## Sr3W2N6 (I4/mmm)
DFT-r2SCAN results
remark: has imaginary modes
maximum imaginary frequency in the phonon spectrum (given as negative): -362 cm-1
maximum phonon frequency: 935 cm-1

## O6 Pd1 Sc1 Sr2 (P2₁/c, monoclinic)
DFT-r2SCAN results
remark: without LO-TO splitting
maximum zone-center phonon frequency (no LO-TO splitting): 735 cm-1